DFT results

1. amorphous InGaZnO₄ quenched at 270 K/ps, O atom (bonded to 3 In and 1 Ga; 3.06 Å from the defect) at an O vacancy holding two H (charge +2; as one H on metal and a hydroxyl; the missing O was bonded to 2 In, 1 Ga and 1 Zn; nearest metals Ga at 1.7 Å, Zn at 2.2 Å, In at 2.3 Å, In at 2.3 Å and In at 3.7 Å): DFT (r2SCAN) (remark: not checked against measurements; a learned potential made the glass; without the cell's charged background, about 0.2 eV higher per unit of positive charge; with the core hole its sign may differ) O 1s binding energy shift without final-state effects, relative to the O average in the defect-free film 0.16 eV, change in the atom's initial-state O 1s binding energy on introducing the defect 0.21 eV